DFT results

Mg4La2RhAg [Amm2], Ca_La defect (13-fold site), 1-in-8 replacement; r2SCAN+SOC (remark: doubtful: it includes the strain energy of another functional's geometry); substitution energy: 0.16 eV
Sc4In3N7 [Imm2], As substituting for N (site 3 of 7), 1 in 14; r2SCAN+D3(BJ); substitution energy: 3.74 eV